formula & symmetry & case & theory & remark & defect formation energy [eV] \\
\hline
VMoS2Se2 & P3m1 & neutral Mo vacancy, 24-atom cell, from the pure elements & DFT-LDA & doubtful: it includes the strain energy of another functional's geometry & 5.71 \\
Sc$_{5}$InN$_{6}$ & P2/m, no. 10 & neutral scandium monovacancy ($\mathrm{V_{Sc}}$) (site 1 of 3), 24-site supercell, all Δμ = 0 relative to the elemental phases & PET-OMat-S (machine-learned potential) & - & 9.14 \\